The etch step *CuF + *F → CuF2(g) (the Cu is an adatom, and takes F from the terrace) on Cu(100) with 8.9 F/nm² on the terrace (cell area 1.01 nm²) was studied in r2SCAN+rVV10 (remark: the saddle may be that of another motion), where its interatomic Cu-F distance in the activated complex (bond made by the reaction) equals 3.02 angstrom, its Cu-F distance at the transition state, a bond that the reaction breaks, shorter of two equals 2.01 angstrom, its Cu-F interatomic distance at the saddle point, longer of two bonds the reaction breaks equals 2.66 angstrom and its lower bound on the imaginary frequency of the transition state equals 57 cm-1.

the aqueous cleavage of the Sn-O bond of Sn(OH)3-OSn(OH)2CH3 (a cluster model of a tin-oxo resist) by HF with H3O⁺ (explicit solvation by 3 extra waters, 1 molar etchant in preassociated form, bond from metal to entering group formed first) was studied in LC-ωPBE-D3(BJ)/SMD//B3LYP-D4 (remark: this method missed its lab check; the metal has fewer neighbors than in many solids, so may react far more easily than its film; the metal may hold too few waters; ωB97M-V's barriers on metals are below measured ones; forms with a further bridge, which can be much lower, were left out), where its activation free energy at 25 °C (largest rise from the reactants or any earlier minimum) equals 45.7 kJ mol⁻¹ and its base-10 logarithm of the per-bond Eyring rate in s⁻¹ at 25 °C and a pre-associated etchant concentration of 1 mol L⁻¹ equals 4.8.

Pca2₁ ZrO2 with 6.25% Sc on cation sites, compensated by vacancies on 1.56% of O sites (epitaxially strained to the (111) plane of the polar phase at +3% biaxial strain, in its own lowest-energy orientation, single Zr30Sc2O63 SQS) was studied in r2SCAN+rVV10 (remark: the best-oriented polar phase is strongly distorted), where its mean qB(Sc) equals 2.12 e, its mean qB(Zr) equals 2.69 e and its mean qB(O) equals -1.35 e.

An O atom (neighbours Zn at 2.04 Å (which has 5 O), In at 2.07 Å (3 O), In at 2.18 Å (6 O), In at 2.27 Å (6 O); 2.77 Å from the defect) at an O vacancy (charge +1; the missing O was bonded to 1 In and 2 Zn; nearest metals In at 1.4 Å, Zn at 2.5 Å, Zn at 2.8 Å, In at 3.0 Å and Zn at 3.2 Å) in amorphous In-Ga-Zn-O (In:Ga:Zn = 2:1:3) was studied in LAK on r2SCAN geometries (remark: a learned potential made the glass; this form is never the stable one in HSE06), where its s-channel spin population in the atom's projector augmented-wave sphere equals 0.005 electrons and its atomic p spin population (PAW sphere) equals 0.078 electrons.

Within r2SCAN+rVV10//rev-vdW-DF2, the reaction MoO(OH)Br2* + H* → MoOBr2* + H2O* on Si-terminated tetragonal MoSi2(112) (remark: this method puts whole depositions too far uphill; the surface itself rearranges) is found to have a reaction energy for separately adsorbed reactants and products of 0.75 eV.

An O atom (neighbours Ga at 1.91 Å (which has 4 O), Zn at 1.94 Å (3 O), Zn at 2.02 Å (3 O), Zn at 2.21 Å (6 O); 3.03 Å from the defect) at an O vacancy (charge 0; the missing O was bonded to 1 In, 1 Ga and 2 Zn; nearest metals Ga at 1.5 Å, In at 1.9 Å, Zn at 2.2 Å, Zn at 2.5 Å and In at 3.5 Å) in amorphous InGaZnO4 generated with a cooling rate of 270 K/ps was studied in HSE06 on r2SCAN geometries (remark: such values missed their lab check; a learned potential made the glass; the sign means little, as η is near 1), where its ¹⁷O quadrupolar coupling constant C_Q equals 2.80 MHz and its asymmetry parameter η of the electric field gradient tensor equals 0.98.

Within PBEsol, Al-doped rutile TiO2 with 2 Al replacing Ti and 1 O vacancy per 8 formula units ((101) epilayer, +1% biaxial strain, most stable atomic arrangement identified, sp. gr. P1, crystallographic axes of ideal rutile) (remark: not checked against measurements; undoped rutile TiO2 comes out much too soft; includes local shifts around the defects) is found to have an average a-axis polar displacement of titanium atoms of 0.050 angstrom, a mean polar displacement Δ_Ti along b of 0.049 angstrom, an average Ti polar off-centering along c of 0.046 angstrom and an ionic polarization P_ion (nominal charges) of 15.0 μC/cm².

The etch step (*N)SiF3 + HF(g) + NH3(g) → *NH + NH3(g) + SiF4(g) (HF breaking the last Si-N back bond, with NH3 as the proton's relay; once the site has reacted with 2 HF) on OH/NH-terminated β-Si3N4(0001) (6.0 OH/nm², 6.0 NH/nm²) (in-plane cell area of 1.50 nm²) was studied in transition-state theory on rev-vdW-DF2//r2SCAN+rVV10 (remark: r2SCAN+rVV10 missed its lab check on barriers; a lower adsorbed state, with the proton already passed, may exist; a proton is already shared or passed in the adsorbed state; the surface is metastable, as it has a lower form), where its log10 of the forward rate constant (s⁻¹) at 25 °C, starting from the adsorbed reactant equals -7.5, its log10 of the forward rate constant (s⁻¹) at 250 °C, starting from the adsorbed reactant equals 1.0 and its log10 of the forward rate constant (s⁻¹) at 600 °C, starting from the adsorbed reactant equals 5.6.

the second transition state in the aqueous cleavage of the Si-N bond of Si(OH)3-NHSiH3 (a cluster model of silicon nitride) by NH3 (3 further explicit waters, etchant at 1 mol/L, associative path; at this point: H transfer) was studied in B3LYP-D4/C-PCM, where its Si-N bond distance (bond to the leaving group) equals 1.889 angstrom and its imag. freq. (abs. value) equals 940 cm-1.

(La, Sc) co-doped Ruddlesden-Popper Sr2TiO4 (1 La on Sr sites and 1 Sc on Ti sites per 4 formula units) (lowest arrangement found, stress-free, space group P1, the ideal Ruddlesden-Popper cell's axes a ≤ b) was studied in PBEsol (remark: the same calculation in PBEsol on the r2SCAN+rVV10 structure missed its lab check), where its electronic dielectric constant along a equals 4.92, its clamped-ion permittivity along the b axis equals 4.95 and its high-frequency dielectric constant along c equals 4.74.

interstitial fluorine in amorphous Ga2O3 (site where it relaxes to a fluoride ion in charge state -1, F coordinated to two Ga atoms at 2.03 and 2.08 Å, EF at the CBM, relative to ½F2) was studied in r2SCAN (remark: a learned potential made the glass; not checked against measurements; one site in one model), where its formation energy of the defect in the -1 charge state equals -3.48 eV.

Si/Ti-terminated TiSi(210) with one outermost Si atom replaced by B (axes b < c < a) was studied in r2SCAN+rVV10 on rescaled rev-vdW-DF2 geometries (remark: the same calculation in rev-vdW-DF2 missed its lab check on pure metals), where its ΔE for host + BH3(g) → host with B in place of one Si + 3/2 H2(g) + Si(s) equals 0.23 eV and its solute segregation energy (zero at the corresponding site 5.0 Å deep, negative where this site is more stable) equals 0.74 eV.

Within LAK on r2SCAN geometries, an O atom (bonded to 1 In and 2 Ga; 3.59 Å from the defect) at an O vacancy (charge 0; the missing O was bonded to 2 In and 1 Ga; nearest metals In at 1.8 Å, In at 2.3 Å, Ga at 2.6 Å, Ga at 3.0 Å and Ga at 3.3 Å) in amorphous In-Ga-Zn oxide (In:Ga:Zn = 3:2:1) (remark: such values missed their lab check; a learned potential made the glass; it may ionize in a larger cell) is found to have a ¹⁷O quadrupolar coupling constant C_Q of 5.60 MHz.

An O atom (bonded to 3 Ga; 3.11 Å from the defect) at an O vacancy (charge +2; the missing O was bonded to 1 Ga and 2 Zn; nearest metals Ga at 1.9 Å, Zn at 2.9 Å, Ga at 2.9 Å, Zn at 3.0 Å and Zn at 3.1 Å) in non-crystalline Ga-Zn oxide of metal composition Ga:Zn = 2:1 was studied in LAK on r2SCAN geometries (remark: such values missed their lab check; a learned potential made the glass; the sign means little, as η is near 1), where its ¹⁷O quadrupolar coupling constant C_Q equals 4.14 MHz.

The reaction O-H* + HfCp2Cl2 → O-Hf(C5H5)2Cl* + HCl (HfCp2Cl2 = dichlorobis(cyclopentadienyl)hafnium) at a full inhibitor layer of bis(dimethylamino)dimethylsilane (bound by SiMe2(NMe2)2 + H* → SiC4H12N* + C2H7N; 2.1 per nm²) on amorphous SiO2 film surface with an areal OH density of 4.1/nm² (A = 1.45 nm², P = 10 Pa) was studied in transition-state theory on HSE06-D3(BJ)//r2SCAN+rVV10 (remark: not checked against measurements; an unconfirmed saddle; one patch of a glass that a learned potential made; the slab has a lower form; with estimated vibrations), where its log10 of the net turnover frequency in s⁻¹ at 150 °C, neglecting competing reactions equals -14.5, its log10 of the net turnover frequency in s⁻¹ at 250 °C, neglecting competing reactions equals -12.4 and its log10 of the net turnover frequency in s⁻¹ at 350 °C, neglecting competing reactions equals -10.9.

Within r2SCAN+rVV10//rev-vdW-DF2, MoO2F* → MoOF* + O* on Mo(111) (remark: the same calculation in rev-vdW-DF2 missed its lab check) is found to have an activation energy from the adsorbed reactant of 1.16 eV.

An O atom (bonded to 3 In and 1 Zn; 3.53 Å from the defect) at interstitial H (charge -1; as a hydroxyl; nearest metals In at 2.5 Å, In at 2.6 Å, In at 2.6 Å, In at 2.7 Å and In at 3.0 Å) in non-crystalline In-Zn oxide of metal composition In:Zn = 5:1 was studied in HSE06 on r2SCAN geometries (remark: such values missed their lab check; a learned potential made the glass; it may ionize in a larger cell; metals trap two of the electrons, and in HSE06 such forms are almost never as stable as charge +1; includes a lasting rearrangement of the glass), where its ¹⁷O quadrupolar coupling constant C_Q equals 3.11 MHz.

the gas-phase reaction MoO2(Me-amd)2 → MoO(Me-amd)2 + O (Me-amd: N,N'-dimethylacetamidinato) was studied in a collision-limit estimate on ωB97M(2)//PBE0-D3(BJ) (remark: not checked against measurements), where its upper limit of log10 k∞ (k∞ in s⁻¹) at 200 °C equals -39.0, its upper limit of log10 k∞ (k∞ in s⁻¹) at 300 °C equals -29.3 and its upper limit of log10 k∞ (k∞ in s⁻¹) at 400 °C equals -22.5.

A Ti atom (bonded to 1 O at 2.00 Å and 5 N at 2.07 to 2.21 Å; 2.5 Å from the defect's centre; in the electrode's outer plane) at interstitial H (2.4 Å into the amorphous HfO2 from the electrode's outer plane) in a stack of amorphous HfO2 between TiN(001) electrodes with 5.2 more O per nm² was studied in r2SCAN ΔSCF (remark: atoms' shifts narrowly missed their lab check; one small model of the interface; the stack has a lower, rebuilt form), where its Ti 2p chemical shift relative to the same atom in the absence of the defect equals 0.01 eV.

Within HSE06 ΔSCF, a Ge atom (bonded to 4 Si at 2.41 to 2.66 Å; 2.4 Å from the defect's centre; 2.3 Å into the Si0.75Ge0.25 from the interface) at a Ge vacancy (charge 0; 0.5 Å into the Si0.75Ge0.25 from the interface) in a stack of SiO2/Si0.75Ge0.25(001) strained to Si (remark: atoms' shifts narrowly missed their lab check; one small model of the interface; the alloy is an ordered stand-in; atoms move off their sites) is found to have a Ge 2p BE shift (reference: mean line position inside defect-free Si0.75Ge0.25) of 0.07 eV.

Within HSE06 (relaxed in HSE06) + transition-state theory with r2SCAN prefactors, an O vacancy in amorphous In-Ga-Zn oxide (In:Ga:Zn = 4:1:1) (remark: a learned potential made the glass; not checked against measurements) is found to have a sample-to-sample spread (σ) of the diffusion activation energy Ea, q = +2, over 100–400 °C of 0.28 eV.

Within r2SCAN (VASP), Si_In at the ISF on the (111) plane in InP (space group F-43m) (defect charge of +1) (remark: not checked against measurements; uncertain by about 0.005 eV from the potential step across the fault) is found to have a dopant segregation energy at the site closest to the fault plane, taken from the side of the polar fault with the lower dopant energy, negative values meaning segregation is favored of 0.033 eV and a minimum segregation energy over sites near the planar fault, for the side of the polar fault on which the defect has the lower energy, negative if bound to the fault of -0.007 eV.

The reaction Hf(OiPr)4 → Hf(OiPr)3* + OiPr* (Hf(OiPr)4 = tetraisopropoxohafnium) at a full inhibitor layer of butanethiol (bound by BuSH → C4H9S* + ½ H2; 5.7 per nm²), less one molecule per cell, on bare ruthenium(0001) (A = 1.57 nm², P = 10 Pa) was studied in transition-state theory on optB88-vdW//r2SCAN+rVV10 (remark: not checked against measurements; from a constrained structure, not a true saddle; the final products' energy is unknown; with estimated vibrations), where its log10 of the net turnover frequency in s⁻¹ at 150 °C, neglecting competing reactions equals -38.1, its log10 of the net turnover frequency in s⁻¹ at 250 °C, neglecting competing reactions equals -31.8 and its log10 of the net turnover frequency in s⁻¹ at 350 °C, neglecting competing reactions equals -27.5.

Within r2SCAN+rVV10, P42/nmc-phase HfO2 (tetragonal) (epitaxially strained to the (111) plane of the polar phase at +1% biaxial strain, in its own lowest-energy orientation) is found to have a mean qB(Hf) of 2.74 e and a mean qB(O) of -1.37 e.

the gas-phase dissociative ionization e⁻ + Sn(O)Me → SnO + CH3⁺ + 2 e⁻ was studied in B2GP-PLYP-D3(BJ)//ωB97X-D3(BJ) (remark: not checked against measurements), where its 0 K thermochemical threshold energy equals 9.96 eV.

Randomly distributed Pd vacancies in Pd2Si (space group P-62m) (Pd-site fraction 18%, overall site fraction 12.2/100) was studied in PBEsol (remark: a cell changed shape, which a film might not allow), where its typical dNN(Si–Si) equals 3.09 angstrom, its typical dNN(Si→Pd) equals 2.38 angstrom and its typical dNN(Pd–Pd) equals 2.76 angstrom.

Within transition-state theory on optB88-vdW//r2SCAN+rVV10, the reaction O-H* + Hf(NMe2)4 → O-Hf(NMe2)3* + HNMe2 (Hf(NMe2)4 = tetrakis(dimethylamido)hafnium) at a full inhibitor layer of trimethoxy(propyl)silane (bound by Si(nPr)(OMe)3 + H* → SiC5H13O2* + CH4O; 2.3 per nm²) on hydroxylated monoclinic ZrO2(-111), with 4.5 bridging OH per nm² (1.33 nm² cell, gas at 10 Pa) (remark: not checked against measurements; from a constrained structure, not a true saddle; with estimated vibrations) is found to have an Arrhenius activation energy Ea with the adsorbed state as initial state, T = 250 °C of 3.87 eV, a log10 of the forward rate constant from the adsorbed state (s⁻¹) at 250 °C of -30.2 and a log10 of the reaction probability per surface collision at 250 °C of -42.7.

Within PBE0-D3(BJ), gaseous MoO2HF is found to have a d_Mo-O (central atom-ligand bond) of 1.662 angstrom, a d_Mo-H (central atom-ligand bond) of 1.709 angstrom, a d_Mo-F (central atom-ligand bond) of 1.842 angstrom, an IAO charge on the central Mo of 1.69 e and a Bader charge of the central Mo atom of 2.52 e.

polar Pca2₁ ZrO2 with cation-site fractions of 3.12% Sr and 3.12% W (zero pressure, one Zr30SrWO64 SQS) was studied in HSE06, where its average clamped static dielectric constant equals 27.0, its static dielectric constant for E ∥ a (long axis), clamped cell equals 21.8, its clamped static relative permittivity along b equals 29.1 and its εc at fixed strain (static, polar axis) equals 29.9.

Within ωB97X-D3(BJ), gaseous Pd(OAc) (name: (acetato)palladium) is found to have a ZPVE of 1.385 eV, a lowest vibrational frequency in the harmonic approximation of 36 cm-1 and a largest harmonic wavenumber of 3189 cm-1.

The Fe-Sn pair (Fe_i–Sn_Si) in c-Si (charge +1, spin 3/2, about C2v symmetry, nucleus: Si with 4 Si at 2.34 to 2.36 Å, 4.55 Å from the atom with the most spin, mean of 4 alike) was studied in r2SCAN on HSE06 geometries, where its Voronoi spin population of the atom equals 0.009 electrons.

Nb3Au2 (space group I4/mmm) (r2SCAN-relaxed structure) was studied in PBEsol, where its G/A (ballistic) across (001) equals 0.485 ×10¹⁵ S/m², its G/A (ballistic) across (100) equals 0.685 ×10¹⁵ S/m², its G/A (ballistic) across (110) equals 0.670 ×10¹⁵ S/m², its G/A (ballistic) across (101) equals 0.678 ×10¹⁵ S/m² and its G/A (ballistic) across (111) equals 0.668 ×10¹⁵ S/m².